Simulation summary

Task: estimate the BEEF-vdW result for Li3N (Pm-3m) (+2% uniaxial strain along [001]).
Answer: strain energy Es 1.714 meV atom⁻¹ and uniaxial stress σ (positive in tension) 2.154 GPa

Task: estimate the DFT-PBEsol result for BeMg2S3 (Cc) (+4.5% shear, axes [010] and [001]).
Answer: strain energy Es 4.132 meV atom⁻¹ and shear stress 1.521 GPa

Task: estimate the MACE-MPA-0 (machine-learned potential) result for Pd2PtSn (P4/mmm) (-1.5% biaxial strain in the (001) plane).
Answer: strain energy Es 4.823 meV atom⁻¹ and mean biaxial stress (tension positive) -3.155 GPa

Q: What does DFT-r2SCAN give for chalcopyrite CuInS2 (I-42d) (-2% biaxial strain in the (100) plane)?
A: The strain energy Es is 4.087 meV atom⁻¹ and the mean biaxial stress (tension positive) is -1.560 GPa.